Computed values

At the r²SCAN on HSE06 geometries level, a cobalt-for-tin substitution (CoSn) in rutile SnO₂ in P4₂/mnm (q = +1, S = 1, near-C2v point group) (remark: the ground state is unsure) shows a N↑ − N↓ summed over all Co atoms of 0.78 electrons, a N↑ − N↓ summed over all O atoms of 1.25 electrons and a N↑ − N↓ summed over all Sn atoms of -0.03 electrons.